We ran harmonic transition-state theory on optB88-vdW//rev-vdW-DF2 on the elementary step Rh(hfac)(CO)₂* → Rh(hfac)(CO)* + CO* on B-precovered Rh(111) (23.5 B/nm²) (1.57 nm² cell, hfac: hexafluoroacetylacetonate) (remark: the same calculation in rev-vdW-DF2 missed its lab check on clean surfaces' barriers; the surface itself rearranges; the layer has a lower arrangement that the search missed; the barrier may be too high, as the path starts above the reactants' lowest state; the search may have missed a lower arrangement of the layer; may be too fast, as any rise to the separated fragments isn't counted) and found that its log10 kf(200 °C) in s⁻¹ is 7.6, its log10 kf(300 °C) in s⁻¹ is 8.4 and its log10 kf(400 °C) in s⁻¹ is 9.0.

When the band of the rock of CH3 bonded to Si (the 3rd highest in wavenumber of 4 such; one mode per cell) at the reacting site after the step N-H* + SiMe3(NMe2) → N-SiMe3* + HNMe2 on amorphous Si₃N₄ with surface NH₂ (4.3 nm⁻²) and NH (4.3 nm⁻²) (in-plane cell area of 1.2 nm²) is calculated with r2SCAN+rVV10 (remark: not checked against measurements; one small patch, and a learned potential made the glass; the product may have lower forms), the infrared band strength per cell for out-of-plane polarisation is 0.4 km/mol.

We ran LAK on r2SCAN geometries on an O atom (neighbours Ga at 1.90 Å (which has 4 O), Ga at 1.91 Å (4 O), In at 2.12 Å (5 O); 2.14 Å from the defect) at an O vacancy holding one H (charge +1; as H on metal; the missing O was bonded to 1 In and 2 Ga; nearest metals Ga at 1.7 Å, Ga at 1.8 Å, In at 2.6 Å, Ga at 3.3 Å and In at 3.7 Å) in amorphous In-Ga oxide (In:Ga = 1:5) (remark: such values missed their lab check; a learned potential made the glass) and found that its ¹⁷O QCC (C_Q) is 6.46 MHz and its EFG asymmetry parameter η is 0.28.

When Ca at the coincidence interface of Mo(001) with TiN(001) (substituting on the most compressed Mo site, one solute atom per 0.79 nm², matched at 8:9 surface cells, rotated by 45°, TiN strained by -0.7% and -0.7%) is calculated with DFT (r2SCAN) (remark: not checked against measurements; an idealized interface, with no sites tried inside the TiN), the solute binding energy relative to a substitutional site in bulk Mo, negative if bound is -0.74 eV.

We ran hybrid DFT (HSE06) on Te on the O site in m-zirconia (charge +1, spin 1/2, on the O site with 3 Zr at a mean 2.09 Å, about C1 symmetry, nucleus: Te with 2 O at 2.40 to 2.64 Å and 4 Zr at 2.60 to 2.96 Å, part of the defect and with the most spin) (remark: this charge is never the stable one; the isotropic part lacks core polarization; in a test radical the isotropic part was over 25% off the all-electron value) and found that its smallest-magnitude eigenvalue of the ¹²⁵Te hyperfine tensor A is 503 MHz, its intermediate-magnitude principal value of the ¹²⁵Te hyperfine tensor is 529 MHz and its ¹²⁵Te hyperfine tensor eigenvalue largest in magnitude is -1585 MHz.

When Pd on the Si site in orthorhombic dinickel silicide (space group Pnma, #62) is calculated with optB86b-vdW on r2SCAN geometries (remark: not checked against measurements), the heat of solution of palladium (references: bulk Pd and bulk Si) is 1.74 eV.

When Al on Y's site next to a vacancy of Y in cubic Y2O3 (space group Ia-3) (in its lowest form at each charge) is calculated with DD-r2SCAN (remark: not checked against measurements), the relaxation volume in charge state -3 with the Fermi level at the valence band maximum is 4.6 Å³, the charge-state -3 relaxation volume, Fermi level pinned to the conduction band edge is -9.5 Å³, the biaxial strain coefficient of the defect formation energy ((001) plane, tensile positive), lowest value over all orientations, charge state -3, Fermi energy at the valence-band edge is -132 meV/%, the max. slope of formation energy vs. (001) biaxial tensile strain across orientational variants of the defect, q = -3, EF = VBM is 18 meV/%, the lowest slope of formation energy vs. tensile strain among defect orientations, uniaxial stress along [110], charge -3, Fermi level at the valence band maximum is -138 meV/% and the formation energy change per unit tensile strain under [110] uniaxial stress, highest value over orientations, q = -3, EF at the valence band maximum is 98 meV/%.

We ran r2SCAN on HSE06 geometries on a defect pair of Hf on the Al site and N on the O site in alpha-alumina (charge -1, spin 1/2, about C1 symmetry, nucleus: O with 4 Al at 1.85 to 1.98 Å, 3.36 Å from the atom with the most spin) and found that its ¹⁷O nuclear quadrupole coupling e²Qq/h is 2.20 MHz and its spin-up minus spin-down electron count in the atom's Voronoi cell is 0.025 electrons.

We ran RPBE on r2SCAN geometries on Ti-site Zn in amorphous Ti₄₂Si₈N₅₀ (mean value over the sites sampled) (remark: not checked against measurements; a learned potential made the glass; other atoms move most in some hops; sites were chosen for an easy hop of the host's atom) and found that its activation energy offset from titanium self-diffusion by vacancy hopping (migration energy difference minus vacancy binding energy) is -0.89 eV.

When the first intermediate in the aqueous cleavage of the Si-O bond of SiF-O at a corner of the prism Si6O9, on the edge between its two triangles, whose other corners bear H (a cluster model of SiO2) by acid hydrolysis with H3O⁺ (3 further explicit waters, etchant at 1 mol/L, associative path; at this point: adduct) is calculated with ωB97M-V/SMD//B3LYP-D4, the Wiberg bond index (WBI) for the Si-O bond to the departing group is 0.67, the IAO charge on the central Si atom is 1.94 e and the IAO atomic charge on the departing O atom is -1.01 e.

We ran DFT (r2SCAN) on an O atom (bonded to 1 In, 1 Ga and 1 Zn; 3.44 Å from the defect) at an O vacancy holding one H (charge -1; as H on metal; the missing O was bonded to 2 In, 1 Ga and 1 Zn; nearest metals Ga at 2.1 Å, In at 2.1 Å, Zn at 2.5 Å, In at 2.5 Å and In at 3.6 Å) in amorphous oxide with a metal composition of In:Ga:Zn = 3:2:1 (remark: such values missed their lab check; a learned potential made the glass; metals trap two of the electrons, and in HSE06 such forms are almost never as stable as charge +1; includes a lasting rearrangement of the glass) and found that its ¹⁷O QCC (C_Q) is 5.35 MHz and its EFG asymmetry parameter η is 0.40.

When a defect pair of B on the Si site and interstitial F in 4H-silicon carbide (space group P6₃mc, #186) (4H polytype, charge -1, spin 1/2, on the quasi-cubic site of Si, about C1 symmetry, nucleus: C with 4 Si at 1.83 to 1.90 Å, 2.57 Å from the atom with the most spin) is calculated with r2SCAN on HSE06 geometries (remark: this charge is never the stable one; in a test radical the isotropic part was over 25% off the all-electron value), the A_iso(¹³C) is 35.9 MHz and the anisotropic ¹³C HFC A_aniso (A∥ = A_iso + 2A_aniso) is 3.56 MHz.